dried amorphous SiO₂ with 1.4 × 10¹⁴ free OH/cm² and strained, exposed surface Si, reaction Ru(EtCp)2 → RuC14H17* + H* (Ru(EtCp)2 = bis(ethylcyclopentadienyl)ruthenium) at a full inhibitor layer of aniline (bound by aniline → C6H6N* + H*; 1.4 per nm²), less one molecule per cell,, 1.45 nm² supercell, gas pressure 10 Pa / transition-state theory on optB88-vdW//r²SCAN+rVV10 (remark: not checked against measurements; an unconfirmed saddle; crowded by its periodic images; one patch of a glass that a learned potential made; the slab has a lower form; with estimated vibrations) / log10 of the site-normalized net reaction rate in s⁻¹ at 150 °C, with competing channels neglected: 1.9 / log10 of the site-normalized net reaction rate in s⁻¹ at 250 °C, with competing channels neglected: 1.9 / log10 of the site-normalized net reaction rate in s⁻¹ at 350 °C, with competing channels neglected: 0.7
clean (100)-oriented TiN surface, reaction [C6H5O]* + Ru(tmm)(CO)3 → [C6H5O]Ru(tmm)(CO)2* + CO (Ru(tmm)(CO)3 = tricarbonyl(trimethylenemethane)ruthenium) at a full inhibitor layer of phenol (bound by phenol → C6H5O* + ½ H2; 5.6 per nm²), 1.78 nm² supercell, gas pressure 10 Pa / transition-state theory on r²SCAN+rVV10 (remark: not checked against measurements; from a constrained structure, not a true saddle; other bonds change too; the final products' energy is unknown; with estimated vibrations) / log10 of the site-normalized net reaction rate in s⁻¹ at 150 °C, with competing channels neglected: -137.2 / log10 of the site-normalized net reaction rate in s⁻¹ at 250 °C, with competing channels neglected: -111.4 / log10 of the site-normalized net reaction rate in s⁻¹ at 350 °C, with competing channels neglected: -93.9